First-principles data

1. amorphous Zn58Ga22W20 oxide: r2SCAN+rVV10 (remark: a learned potential made the glass) density 5.745 g/cm³, Young's modulus 66.6 GPa, mean coordination of the cations 4.46, mean bond length 1.929 Å, formation energy -1.87 eV/atom
2. Fe0.5Co0.36B0.14 glass: DFT (r2SCAN) (remark: a learned potential made the glass) density 7.869 g/cm³, mean coordination 12.5, mean bond length 2.488 Å, formation energy 0.0346 eV/atom
3. amorphous silicon boron lanthanum oxynitride (B/(Si+B+La) = 0.39, La/(Si+B+La) = 0.08, N/(N+O) = 0.45): r2SCAN+rVV10 (remark: a learned potential made the glass) density 2.845 g/cm³, Young's modulus 104 GPa, mean coordination of the cations 3.81, mean bond length 1.732 Å, formation energy -2.01 eV/atom
4. amorphous silicon lanthanum oxynitride (La/(Si+La) = 0.2, N/(N+O) = 0.16): a learned potential density 3.302 g/cm³, number density 70.49 atoms/nm³, mean coordination of the cations 4.55
5. amorphous Fe73B15Ta12: DFT (r2SCAN) (remark: a learned potential made the glass) density 9.187 g/cm³, mean coordination 12.4, mean bond length 2.551 Å, formation energy 0.0542 eV/atom
6. amorphous boron silicon oxynitride (Si/(B+Si) = 0.49, N/(N+O) = 0.3): r2SCAN+rVV10 (remark: a learned potential made the glass) density 2.183 g/cm³, Young's modulus 71.1 GPa, mean coordination of the cations 3.47, mean bond length 1.551 Å, formation energy -2.14 eV/atom
7. amorphous Si0.4Al0.3P0.3O2: r2SCAN+rVV10 (remark: a learned potential made the glass) density 2.465 g/cm³, Young's modulus 74.1 GPa, mean coordination of the cations 4.07, mean bond length 1.639 Å, formation energy -2.83 eV/atom
8. Ni0.5Ta0.17B0.33 glass: DFT (r2SCAN) (remark: a learned potential made the glass) density 10.37 g/cm³, mean coordination 11.4, mean bond length 2.414 Å, formation energy -0.240 eV/atom
9. amorphous Si59Al35Y6 oxynitride with 50% N: r2SCAN+rVV10 (remark: a learned potential made the glass) density 3.156 g/cm³, Young's modulus 178 GPa, mean coordination of the cations 4.32, mean bond length 1.825 Å, formation energy -2.09 eV/atom
10. amorphous Pb0.1Te0.9O1.9: r2SCAN+rVV10 (remark: a learned potential made the glass) density 5.841 g/cm³, Young's modulus 42.0 GPa, mean coordination of the cations 4.27, mean bond length 2.061 Å, formation energy -1.11 eV/atom
11. amorphous Hf0.69Si0.31O2: r2SCAN+rVV10 (remark: a learned potential made the glass) density 7.110 g/cm³, Young's modulus 116 GPa, mean coordination of the cations 5.57, mean bond length 1.994 Å, formation energy -3.46 eV/atom
12. amorphous Zn79Si21 oxide: r2SCAN+rVV10 (remark: a learned potential made the glass) density 4.714 g/cm³, Young's modulus 83.0 GPa, mean coordination of the cations 4.13, mean bond length 1.914 Å, formation energy -1.95 eV/atom
13. amorphous Ti82Bi13Nb5 oxide: r2SCAN+rVV10 (remark: a learned potential made the glass) density 4.847 g/cm³, Young's modulus 109 GPa, mean coordination of the cations 5.78, mean bond length 2.006 Å, formation energy -3.06 eV/atom
14. amorphous Si0.64Y0.36O1.82: a learned potential density 3.290 g/cm³, number density 70.62 atoms/nm³, mean coordination of the cations 4.884
15. a-SiO₂-B₂O₃-TiO₂ (19.8 mol% B₂O₃ and 10.8 mol% TiO₂, balance SiO₂): r2SCAN+rVV10 (remark: a learned potential made the glass) density 2.202 g/cm³, Young's modulus 45.4 GPa, mean coordination of the cations 3.70, mean bond length 1.572 Å, formation energy -2.85 eV/atom
16. amorphous Ga52Al26Zn16In6 oxide: r2SCAN+rVV10 (remark: a learned potential made the glass) density 4.797 g/cm³, Young's modulus 110 GPa, mean coordination of the cations 4.49, mean bond length 1.896 Å, formation energy -2.25 eV/atom
17. amorphous Ge40S36Se24: r2SCAN+rVV10 (remark: a learned potential made the glass) density 3.701 g/cm³, Young's modulus 23.7 GPa, mean coordination 2.78, mean bond length 2.331 Å, formation energy -0.215 eV/atom
18. amorphous Si–Te (30 at.% Si and 70 at.% Te): r2SCAN+rVV10 (remark: a learned potential made the glass) density 4.460 g/cm³, Young's modulus 16.4 GPa, mean coordination 2.64, mean bond length 2.562 Å, formation energy 0.0212 eV/atom
19. amorphous Fe80P20: DFT (r2SCAN) (remark: a learned potential made the glass) density 7.114 g/cm³, mean coordination 12.2, mean bond length 2.570 Å, formation energy -0.102 eV/atom
20. Co–Fe–Hf glass (40 at.% Co, 40 at.% Fe and 20 at.% Hf): DFT (r2SCAN) (remark: a learned potential made the glass) density 10.19 g/cm³, mean coordination 12.6, mean bond length 2.666 Å, formation energy -0.0402 eV/atom
21. amorphous Ge0.15Sb0.35Se0.5: r2SCAN+rVV10 (remark: a learned potential made the glass) density 5.188 g/cm³, Young's modulus 23.2 GPa, mean coordination 2.75, mean bond length 2.612 Å, formation energy -0.125 eV/atom
22. Co0.4Fe0.35Zr0.17B0.08 glass: DFT (r2SCAN) (remark: a learned potential made the glass) density 7.731 g/cm³, mean coordination 12.2, mean bond length 2.623 Å, formation energy -0.0267 eV/atom
23. amorphous Sb50Ge15Se35: r2SCAN+rVV10 (remark: a learned potential made the glass) density 5.514 g/cm³, Young's modulus 27.1 GPa, mean coordination 2.90, mean bond length 2.695 Å, formation energy -0.0331 eV/atom
24. amorphous silicon boron oxynitride (B/(Si+B) = 0.22, N/(N+O) = 0.78): r2SCAN+rVV10 (remark: a learned potential made the glass) density 2.834 g/cm³, Young's modulus 212 GPa, mean coordination of the cations 3.80, mean bond length 1.674 Å, formation energy -1.37 eV/atom